| Formula | Case | Functional | Remark | Result |
|---|---|---|---|---|
| transfer of one hydrogen atom from SiH3CH3* to the surface, leaving SiH2CH3*, on Cl-modified CoSi(100) (Co/Si-terminated, 8.5 preadsorbed Cl/nm²) | 1.17 nm² cell | optB88-vdW//rev-vdW-DF2 | the same calculation in rev-vdW-DF2 missed its lab check on clean surfaces' barriers; the surface itself rearranges | activation barrier relative to the adsorbed reactant 1.20 eV; transition-state energy referenced to the vapor-phase reactant 0.83 eV |
| amorphous In-Ga oxide (In:Ga = 1:1) | O atom (bonded to 3 In and 1 Ga; to 2 In and 1 Ga without the defect; 3.84 Å from the defect) at interstitial H (charge -1; as a hydroxyl; nearest metals In at 2.4 Å, Ga at 2.6 Å, In at 2.8 Å, Ga at 3.1 Å and Ga at 3.3 Å) | r²SCAN | such values missed their lab check; a learned potential made the glass; metals trap two of the electrons, and in HSE06 such forms are almost never as stable as charge +1 | electric quadrupole coupling constant C_Q of the O-17 nucleus 2.73 MHz; asymmetry ηQ of the quadrupole coupling tensor 0.17 |
| interstitial H near the interface of nitrided SiO2 on Si(110) | 0.5 Å into the amorphous SiO2 from interface 1, bonded to 1 N at charge +1, bonded to 1 Si at charge -1, Fermi level at the VBM of Si, against H2 molecules | r²SCAN | one site in one model; not checked against measurements | formation energy for a defect charge of +1 -0.07 eV; formation energy for a defect charge of -1 1.89 eV |
| IrF4/Ir(100) | - | RPBE//rev-vdW-DF2 | the same calculation in rev-vdW-DF2 missed its lab check | adsorption energy (negative values indicate binding) -1.59 eV; ΔEf (vs. Ir(s), HF(g), H2(g)) 2.77 eV |
| polar orthorhombic (Pca21) Hf0.5Zr0.5O2 with Ca on 6.25% of the cation sites and Ta on 12.5% of the cation sites | stress-free, one quasi-random Hf13Zr13Ta4Ca2O64 cell, uniform polarization reversal through the tetragonal structure | HSE06 on r²SCAN+rVV10 geometries | the tetragonal structure is distorted | calculated band-gap energy (at the transition state) 5.3 eV |
| amorphous In-Ga-Zn-O (In:Ga:Zn = 1:1:4) | O atom (neighbours Zn at 1.88 Å (which has 3 O), Zn at 1.99 Å (4 O), In at 2.22 Å (5 O), In at 2.39 Å (6 O); 2.98 Å from the defect) at an O vacancy (charge +2; the missing O was bonded to 1 Ga and 2 Zn; nearest metals Zn at 2.1 Å, Zn at 2.3 Å, Ga at 2.9 Å, Zn at 3.1 Å and Zn at 3.2 Å) | r²SCAN with a full core hole | such values missed their lab check; a learned potential made the glass | O K-edge absorption onset shift relative to the same atom without the defect 0.09 eV; O K-edge NEXAFS centroid shift referenced to the same atom without the defect 0.10 eV |
| fluorinated m-HfO2(-111), F areal density 18.3 × 10¹⁴ cm⁻² | reaction Hf* + 4 F* + 2 NH3(g) → Hf vacancy + HfF4(NH3)2(g) at a top Hf atom (originally bonded to 6 F; already out on the surface, 6.3 Å from its lattice site), in a rebuilt form of the surface, 1.31 nm² cell | rev-vdW-DF2//r²SCAN+rVV10 | not checked against measurements; the surface has many rebuilt forms, and lower ones may exist; the surface is metastable, as it has a lower form | energy of the overall reaction per atom removed 0.24 eV |
| amorphous indium-zinc oxide (2:1 In:Zn) | O atom (bonded to 4 In; 3.62 Å from the defect) at an O vacancy holding one H (charge +1; as H on metal; the missing O was bonded to 2 In and 1 Zn; nearest metals Zn at 1.8 Å, In at 2.1 Å, In at 2.6 Å, In at 3.7 Å and Zn at 3.8 Å) | r²SCAN | such values missed their lab check; a learned potential made the glass; includes a lasting rearrangement of the glass | electric quadrupole coupling constant C_Q of the O-17 nucleus -1.52 MHz; asymmetry ηQ of the quadrupole coupling tensor 0.53 |
| (100) surface of TiN, initially bare, with 11.2 oxygen atoms added per square nanometer | recoil ejection of O from the surface, kick along the outward normal to the O atom, which has 2 O-Ti bonds to the surface and is outermost, 0.71 nm² cell at 0 K | r²SCAN molecular dynamics | not checked against measurements | est. post-escape outward K.E. of O (recoil energy 10.04 eV) 0.25 eV; est. post-escape outward K.E. of O (recoil energy 12.35 eV) 2.95 eV |
| freestanding Al2O3 thin film with (001) surfaces and 6 cation layers derived from the bulk θ structure (C2/m) | indexed on a 11.8 × 2.9 × 5.6 Å cell, 2×1 cell, with 1 NH3 taken up on each face per 34 Å² cell | LDA on r²SCAN+rVV10 geometries | not checked against measurements | reaction energy per NH3 taken up by the bare film (negative if exothermic) -2.451 eV |
| gaseous Ir(OH)3 | name: trihydroxoiridium | binary-encounter-Bethe (BEB) theory on G0W0 levels//ωB97X-D3(BJ) | not checked against measurements | maximum total ionisation cross section by electron impact 13.0 Å²; electron ionization (EI) cross-section peak energy 83 eV |
| amorphous In-Ga-Zn-O (In:Ga:Zn = 3:2:1) | O atom (bonded to 2 In and 2 Ga; 2.44 Å from the defect) at interstitial H (charge -1; as H on metal; nearest metals Ga at 1.7 Å, Zn at 1.7 Å, Ga at 2.4 Å, In at 2.9 Å and In at 2.9 Å) | HSE06 on r²SCAN geometries | such values missed their lab check; a learned potential made the glass; usually not the lowest form at this charge; the sign means little, as η is near 1 | electric quadrupole coupling constant C_Q of the O-17 nucleus 2.02 MHz |
| amorphous In-Ga-Zn-O (In:Ga:Zn = 1:4:1) | O atom (neighbours Ga at 1.81 Å (which has 4 O), Zn at 1.88 Å (4 O), Zn at 2.05 Å (4 O); 2.63 Å from the defect) at an O vacancy (charge +2; the missing O was bonded to 2 In and 1 Ga; nearest metals In at 2.3 Å, Ga at 2.7 Å, In at 2.8 Å, Ga at 3.1 Å and Ga at 3.3 Å) | LAK with a full core hole on r²SCAN geometries | such values missed their lab check; a learned potential made the glass | O K-edge absorption onset shift relative to the same atom without the defect -0.45 eV; O K-edge NEXAFS centroid shift referenced to the same atom without the defect 0.08 eV |
| clean AlAs(110) | reaction H2S(g) → SH* + H* (dissociative adsorption; SH goes to the Al atom and H to the As atom) at two bonded surface atoms (bare Al and bare As), 1.36 nm² cell | transition-state theory on HSE06-D3(BJ)//r²SCAN+rVV10 | r2SCAN+rVV10 missed its lab check on barriers | decadic logarithm of the rate of passage over the barrier (s⁻¹ per empty site) starting from gas at 1 Torr and 400 °C 4.2; decadic logarithm of the rate of passage over the barrier (s⁻¹ per empty site) starting from gas at 1 Torr and 550 °C 4.0; decadic logarithm of the rate of passage over the barrier (s⁻¹ per empty site) starting from gas at 1 Torr and 700 °C 3.8; log10 k for the surface reaction of the adsorbed reactant (k in s⁻¹, 400 °C) 6.7; log10 k for the surface reaction of the adsorbed reactant (k in s⁻¹, 550 °C) 7.9; log10 k for the surface reaction of the adsorbed reactant (k in s⁻¹, 700 °C) 8.8 |
| V_Ga near the interface of SiO2 on the polar faces of Al0.25Ga0.75N | 1.2 Å into the Al0.25Ga0.75N from interface 2, the N face, (000-1), of Al0.25Ga0.75N against SiO2, at a site bonded to 4 N | HSE | one site in one model; the defect moves or rebonds away from this site | spin-only total magnetic moment of the supercell, charge state +4 1 μ_B; shortest N-N distance across the vacancy in charge state +4 1.10 Å; highest Hirshfeld atomic spin density, on N, q = +4 0.71 μ_B |
| Al(C2H5)I2 adsorbed on Al/Cu-terminated θ-CuAl2(101) | - | r²SCAN+rVV10//rev-vdW-DF2 | the same calculation in rev-vdW-DF2 missed its lab check on binding energies; some starts fell apart, so it may be short-lived | free energy of adsorption with harmonic vibrational contributions at 200 °C and 10 Pa -0.72 eV; free energy of adsorption with harmonic vibrational contributions at 300 °C and 10 Pa -0.45 eV; free energy of adsorption with harmonic vibrational contributions at 400 °C and 10 Pa -0.18 eV |